the gas-phase dissociative electron attachment e⁻ + Rh(EtCp) → Rh⁻ + EtCp | PBE0-D3(BJ)//ωB97X-D3(BJ) (remark: not checked against measurements; an atom's spin-orbit lowering may be too small) | Eth (thermochemical, 0 K) 2.09 eV
dissociative electron attachment to gas-phase (CF3CO)2O yielding CF3C(O)OC(O)CF2⁻ + F, parent molecule: trifluoroacetic anhydride | r2SCAN-D4//ωB97X-D3(BJ) (remark: not checked against measurements) | Eth (thermochemical, 0 K) 2.18 eV
formation of the InF(OH)⁺/OH⁻ ion pair in electron collisions with free InF(OH)2 molecules | r2SCAN-D4//ωB97X-D3(BJ) (remark: not checked against measurements) | Eth (thermochemical, 0 K) 10.11 eV
the gas-phase dissociative electron attachment e⁻ + V(NMe2)4 → V(NMe2)3 + NMe2⁻ | PBE0-D3(BJ)//ωB97X-D3(BJ) (remark: not checked against measurements) | Eth (thermochemical, 0 K) 2.49 eV
dissociative electron capture by gaseous GaOF to give GaO + F⁻ | r2SCAN-D4//ωB97X-D3(BJ) (remark: not checked against measurements) | Eth (thermochemical, 0 K) 1.34 eV
gas-phase dissociative electron attachment e⁻ + Cu(acac)(SMe2) → Cu(SMe2)⁻ (as loosely held pieces) + acac, acac: acetylacetonato | r2SCAN-D4//ωB97X-D3(BJ) (remark: not checked against measurements; a ground state's spin is unsure) | Eth (thermochemical, 0 K) 3.51 eV
gas-phase dissociative ionization e⁻ + Rh(EtCp)2 → Rh(EtCp) + EtCp⁺ + 2 e⁻ | PBE0-D3(BJ)//ωB97X-D3(BJ) (remark: not checked against measurements; a ground state's spin is unsure) | Eth (thermochemical, 0 K) 11.60 eV
gas-phase ion-pair formation e⁻ + InMe(NHMe) → InMe⁻ + NHMe⁺ (rearranged) + e⁻ | B2GP-PLYP-D3(BJ)//ωB97X-D3(BJ) (remark: not checked against measurements) | Eth (thermochemical, 0 K) 7.14 eV
Rh(OAc)2 + rearranged OAc⁺ + 2e⁻ channel in the electron ionization of gas-phase Rh(OAc)3 | r2SCAN-D4//ωB97X-D3(BJ) (remark: not checked against measurements) | Eth (thermochemical, 0 K) 11.08 eV
the gas-phase dissociative ionization e⁻ + InH2(OH2) → InH2⁺ + H2O + 2 e⁻ | ωB97M-V//ωB97X-D3(BJ) (remark: not checked against measurements) | Eth (thermochemical, 0 K) 7.01 eV
the gas-phase dissociative electron attachment e⁻ + IF6 → IF5 + F⁻ | B2GP-PLYP-D3(BJ)//ωB97X-D3(BJ) (remark: not checked against measurements) | Eth (thermochemical, 0 K) -2.41 eV
gas-phase ion-pair formation e⁻ + Ru(cod)(CO)2 → Ru(cod)(CO)⁻ + CO⁺ + e⁻, cod: 1,5-cyclooctadiene | B2GP-PLYP-D3(BJ)//ωB97X-D3(BJ) (remark: not checked against measurements) | Eth (thermochemical, 0 K) 15.02 eV
gas-phase dissociative ionization e⁻ + SiH(NMe2)3 → Si(NMe2)3⁺ + H + 2 e⁻ | r2SCAN-D4//ωB97X-D3(BJ) (remark: not checked against measurements) | Eth (thermochemical, 0 K) 8.77 eV
dissociative electron attachment to gas-phase MnOBr yielding MnO⁻ + Br | r2SCAN-D4//ωB97X-D3(BJ) (remark: not checked against measurements) | Eth (thermochemical, 0 K) 1.87 eV
capture of a free electron by vapor-phase Ni(OH)2 with dissociation to Ni(OH)⁻ + OH | ωB97M-V//ωB97X-D3(BJ) (remark: not checked against measurements; a ground state's spin is unsure) | Eth (thermochemical, 0 K) 3.05 eV
gas-phase dissociative ionization e⁻ + AlCl(NHtBu) → Al(NHtBu)⁺ + Cl + 2 e⁻ | PBE0-D3(BJ)//ωB97X-D3(BJ) (remark: not checked against measurements) | Eth (thermochemical, 0 K) 11.10 eV